Simulation summary

Task: estimate the transition-state theory on HSE06-D3(BJ)//r2SCAN+rVV10 with a ωB97M-V cluster correction result for the etch step (*O)3SiF + CF4(g) → (*O)2SiF2 + *OCF3 (CF4 breaking the Si-O back bond) on a-SiO2 with a surface fluorine concentration of 4.1 at./nm² (Si site, starting coordination 1 F (1.56 Å) + 3 O (1.61, 1.62, 1.64 Å), rupture of the 1.64 Å bond, lateral cell area 1.45 nm²) (remark: r2SCAN+rVV10 missed its lab check on barriers; one patch of a glass that a learned potential made; one site of one small amorphous model; the surface is metastable, as it has a lower form).
Answer: log10 reaction rate (s⁻¹ per free site, from gas, 1 Torr, 25 °C) -55.0, log10 reaction rate (s⁻¹ per free site, from gas, 1 Torr, 250 °C) -30.5, log10 reaction rate (s⁻¹ per free site, from gas, 1 Torr, 600 °C) -17.2, log₁₀ of the surface reaction rate constant k (s⁻¹) from the adsorbed state at 25 °C -48.3, log₁₀ of the surface reaction rate constant k (s⁻¹) from the adsorbed state at 250 °C -22.5 and log₁₀ of the surface reaction rate constant k (s⁻¹) from the adsorbed state at 600 °C -8.8